## individual Mn adatom on Mo(110) at +1.5% (tensile) in-plane biaxial strain
transition-state theory on RPBE with r2SCAN+rVV10's prefactor results
remark: not checked against measurements
Γ_hop per path in the easiest direction at 25 °C: 1.1e+08 s⁻¹
Γ_hop per path in the easiest direction at 100 °C: 7.8e+08 s⁻¹
Γ_hop per path in the easiest direction at 250 °C: 7.6e+09 s⁻¹
Γ_hop per path in the easiest direction at 400 °C: 2.7e+10 s⁻¹

## isolated Mg adatom on Rh(111)
transition-state theory on r2SCAN+rVV10 with PBEsol's prefactor results
remark: this method missed its lab check on barriers; the slab's magnetism may be an artefact
Γ_hop per path in the easiest direction at 25 °C: 9.3e+10 s⁻¹

## isolated Ga adatom on Co(0001)
transition-state theory on RPBE results
remark: the same calculation in r2SCAN+rVV10 missed its lab check on barriers; only a scale, as the barrier is under 3 kT
Γ_hop per path in the easiest direction at 25 °C: 2.3e+11 s⁻¹
Γ_hop per path in the easiest direction at 100 °C: 3.2e+11 s⁻¹
Γ_hop per path in the easiest direction at 250 °C: 4.6e+11 s⁻¹
Γ_hop per path in the easiest direction at 400 °C: 5.6e+11 s⁻¹

## single adatom of S on a one-layer-thick WS₂ sheet
transition-state theory on HSE06//r2SCAN+rVV10 with r2SCAN+rVV10's prefactor results
remark: the same calculation in r2SCAN+rVV10 missed its lab check on barriers; assumes that the spin changes freely along the path
Γ_hop per path in the easiest direction at 25 °C: 1.1e-11 s⁻¹
Γ_hop per path in the easiest direction at 100 °C: 9.5e-07 s⁻¹
Γ_hop per path in the easiest direction at 250 °C: 0.39 s⁻¹
Γ_hop per path in the easiest direction at 400 °C: 510 s⁻¹

## isolated Ge atom on the clean (101̄0) surface of wurtzite-phase ZnO
transition-state theory on r2SCAN+rVV10 results
remark: this method missed its lab check on barriers; a lower site may have been missed; the adatom is metastable, as it's lower once it enters or rearranges the surface; the prefactor is assumed, and may be tenfold off
Γ_hop per path in the easiest direction at 25 °C: 5.8e+08 s⁻¹
Γ_hop per path in the easiest direction at 100 °C: 3e+09 s⁻¹
Γ_hop per path in the easiest direction at 250 °C: 1.9e+10 s⁻¹
Γ_hop per path in the easiest direction at 400 °C: 5.4e+10 s⁻¹

## one Sb adatom on Si(111):F (one F on each surface Si)
transition-state theory on rev-vdW-DF2 results
remark: the same calculation in r2SCAN+rVV10 missed its lab check on barriers; the adatom is metastable, as it's lower once it enters or rearranges the surface; an idealized termination; the prefactor is assumed, and may be tenfold off; only a scale, as the barrier is under 3 kT
Γ_hop per path in the easiest direction at 25 °C: 3.9e+12 s⁻¹
Γ_hop per path in the easiest direction at 100 °C: 5.4e+12 s⁻¹
Γ_hop per path in the easiest direction at 250 °C: 8.4e+12 s⁻¹
Γ_hop per path in the easiest direction at 400 °C: 1.1e+13 s⁻¹

## isolated P adatom on Ag(111)
transition-state theory on PBEsol with r2SCAN+rVV10's prefactor results
remark: the same calculation in r2SCAN+rVV10 missed its lab check on barriers
Γ_hop per path in the easiest direction at 25 °C: 1.8e+10 s⁻¹
Γ_hop per path in the easiest direction at 100 °C: 5.4e+10 s⁻¹
Γ_hop per path in the easiest direction at 250 °C: 1.9e+11 s⁻¹

## W monomer on Cu(111) with a quarter of the first-layer atoms replaced by Pt
transition-state theory on PBEsol with r2SCAN+rVV10's prefactor results
remark: not checked against measurements; the adatom is metastable, as it's lower once it enters or rearranges the surface; the added element's arrangement is assumed
Γ_hop per path in the easiest direction at 25 °C: 8.8e+09 s⁻¹
Γ_hop per path in the easiest direction at 100 °C: 2.5e+10 s⁻¹